Calculated properties

ScV<sub>4</sub>Ru<sub>5</sub> (P4/mmm, No. 123)
functional: r²SCAN
volume: 13.9 Å³ per atom